According to r2SCAN meta-GGA, Sm2Zr2O5S2 (#139) (remark: 4f moments left out) has a magnetization M of 0.00 Bohr magnetons per atom.

At the r2SCAN meta-GGA level, AcNi2As2 (#129) shows a magnetization M of 0.00 Bohr magnetons per atom.

At the r2SCAN meta-GGA level, Ba3Si4C6 (P6/mmm) shows a magnetization M of 0.00 Bohr magnetons per atom.

According to r2SCAN meta-GGA, Ba2Ag6As5 (I4/mmm) has a magnetization M of 0.00 Bohr magnetons per atom.

At the HSEsol level, In15GeTe8S16 (#8) shows a magnetization M of 0.00 Bohr magnetons per atom.

At the r2SCAN meta-GGA level, Fe14Pd44BeB (#6) shows a magnetization M of 1.02 Bohr magnetons per atom.

At the r2SCAN meta-GGA level, Mg4PoSe3 (#187) shows a magnetization M of 0.00 Bohr magnetons per atom.

According to r2SCAN meta-GGA, In2Ta4O11 (#167) has a magnetization M of 0.00 Bohr magnetons per atom.

According to r2SCAN meta-GGA, LaRu2P2 (Immm) has a magnetization M of 0.00 Bohr magnetons per atom.

At the HSEsol level, Hg3TeS2 (#9) shows a magnetization M of 0.00 Bohr magnetons per atom.

According to r2SCAN+U, manganese(II) orthovanadate (#212) has a magnetization M of 0.00 Bohr magnetons per atom.

According to r2SCAN meta-GGA, NaCo4Al2Te2 (#123) has a magnetization M of 0.00 Bohr magnetons per atom.